{"compound": "KNaPtAs2", "space_group": "Cmcm", "method": "r2SCAN", "density [g/cc]": 5.49, "cohesive energy (E_coh) [eV atom⁻¹]": 3.28}
{"compound": "CaSiN2", "space_group": "I-42d", "method": "G0W0 from r2SCAN", "computed direct–fundamental quasiparticle gap difference (G₀W₀, electron–hole interaction neglected) [eV]": 0.24}